First-principles data

Q: What does RPBE give for Ni diffusion along the Σ7 (321)[-111] symmetric tilt grain boundary in bcc W (remark: the same calculation in r2SCAN missed its lab check)?
A: The nickel interstitial or interstitialcy migration barrier in the [-111] direction is 0.40 eV and the nickel interstitial or interstitialcy migration barrier in the [1-45] direction is 3.66 eV.

Q: What does r2SCAN give for intergranular diffusion of Ni along the Σ5 (210)[001] symmetrical tilt boundary in fcc Ag (remark: this method missed its lab check; may depend on the cell's width)?
A: The nickel interstitial or interstitialcy migration barrier in the [001] direction is 0.74 eV and the nickel interstitial or interstitialcy migration barrier in the [1-20] direction is 0.81 eV.